According to r2SCAN+U, mercury nickel plutonium oxide (HgNiPuO6) [#15] has a ⟨q_Bader⟩(Hg) of 1.18 e, a ⟨q_Bader⟩(Ni) of 1.48 e, a ⟨q_Bader⟩(Pu) of 2.76 e and a ⟨q_Bader⟩(O) of -0.90 e.

At the r2SCAN level, Ho2Zn17 [P63/mmc] shows a ⟨q_Bader⟩(Ho) of 1.53 e and a ⟨q_Bader⟩(Zn) of -0.18 e.

At the r2SCAN+rVV10 level, potassium barium indium arsenide (K2BaInAs2) [#26] shows a ⟨q_Bader⟩(K) of 0.73 e, a ⟨q_Bader⟩(Ba) of 1.27 e, a ⟨q_Bader⟩(In) of 0.18 e and a ⟨q_Bader⟩(As) of -1.46 e.

At the r2SCAN level, intermetallic NiAuZn [#8] shows a ⟨q_Bader⟩(Ni) of 0.07 e, a ⟨q_Bader⟩(Au) of -0.59 e and a ⟨q_Bader⟩(Zn) of 0.52 e.

At the r2SCAN+U level, Ra3VO5 [I4/mcm] shows a ⟨q_Bader⟩(Ra) of 1.59 e, a ⟨q_Bader⟩(V) of 2.02 e and a ⟨q_Bader⟩(O) of -1.36 e.

According to r2SCAN, intermetallic InSn3 [#139] has a ⟨q_Bader⟩(In) of 0.14 e and a ⟨q_Bader⟩(Sn) of -0.05 e.

At the r2SCAN+rVV10 level, bismuth magnesium telluride (Bi4MgTe7) [#164] shows a ⟨q_Bader⟩(Bi) of 0.79 e, a ⟨q_Bader⟩(Mg) of 1.62 e and a ⟨q_Bader⟩(Te) of -0.68 e.

According to r2SCAN+rVV10, barium copper plutonium telluride (BaCuPuTe4) [#11] has a ⟨q_Bader⟩(Ba) of 1.39 e, a ⟨q_Bader⟩(Cu) of 0.15 e, a ⟨q_Bader⟩(Pu) of 1.59 e and a ⟨q_Bader⟩(Te) of -0.78 e.

At the r2SCAN level, intermetallic La6Ni2Rh [#14] shows a ⟨q_Bader⟩(La) of 0.84 e, a ⟨q_Bader⟩(Ni) of -1.64 e and a ⟨q_Bader⟩(Rh) of -1.74 e.

At the r2SCAN level, scandium iron rhodium silicide (ScFeRhSi2) [#119] shows a ⟨q_Bader⟩(Sc) of 1.65 e, a ⟨q_Bader⟩(Fe) of -0.24 e, a ⟨q_Bader⟩(Rh) of -1.55 e and a ⟨q_Bader⟩(Si) of 0.06 e.

At the r2SCAN+U level, Co2Fe3P6TeO24 [#1] shows a ⟨q_Bader⟩(Co) of 1.52 e, a ⟨q_Bader⟩(Fe) of 2.07 e, a ⟨q_Bader⟩(P) of 3.89 e, a ⟨q_Bader⟩(Te) of 2.90 e and a ⟨q_Bader⟩(O) of -1.48 e.

According to r2SCAN, iridium aluminum germanide (Ir2Al8Ge) [#12] has a ⟨q_Bader⟩(Ir) of -5.30 e, a ⟨q_Bader⟩(Al) of 1.62 e and a ⟨q_Bader⟩(Ge) of -1.85 e.

According to r2SCAN, intermetallic La2Cu3Sn [#69] has a ⟨q_Bader⟩(La) of 1.48 e, a ⟨q_Bader⟩(Cu) of -0.63 e and a ⟨q_Bader⟩(Sn) of -1.07 e.

According to r2SCAN+rVV10, FrBrCl3 [P1] has a ⟨q_Bader⟩(Fr) of 0.90 e, a ⟨q_Bader⟩(Br) of 0.12 e and a ⟨q_Bader⟩(Cl) of -0.34 e.

At the r2SCAN+rVV10 level, Sc2GeBr2 [#166] shows a ⟨q_Bader⟩(Sc) of 1.67 e, a ⟨q_Bader⟩(Ge) of -1.88 e and a ⟨q_Bader⟩(Br) of -0.73 e.

According to r2SCAN, intermetallic Ag6Al [#12] has a ⟨q_Bader⟩(Ag) of -0.17 e and a ⟨q_Bader⟩(Al) of 1.03 e.